Calculated properties

crystal & symmetry & case & functional & result \\
\hline
Mg3Pd4Al2 & P-3m1 & - & SevenNet-0 (machine-learned potential) & Voigt–Reuss–Hill shear modulus 15.74 GPa; isotropic Young's modulus in the Voigt–Reuss–Hill (VRH) scheme 45.04 GPa; elastic stiffness coefficient c11 146.6 GPa; elastic stiffness coefficient c12 110.8 GPa; elastic stiffness coefficient c13 74.46 GPa; elastic stiffness coefficient c33 161.2 GPa \\
Ga2 S4 Sr1 & No. 97 & - & DFT-LDA & Debye temperature (elastic) 321.7 K \\
Nb3 Si2 & No. 127 & Si-site Ge, substituted fraction x = 1/12 & r²SCAN & a 6.738 Å; lattice constant c 3.514 Å; mean dopant–neighbour distance over the 9 closest atoms 2.662 Å; volumetric strain based on volume per atom 0.445 % \\
Mo6 Ta1 (11-20) surface & No. 148 & film 17.6 angstroms in thickness & HSE12 & electronic density of states near the Fermi level (within about 0.2 eV) 0.447 states/eV per atom \\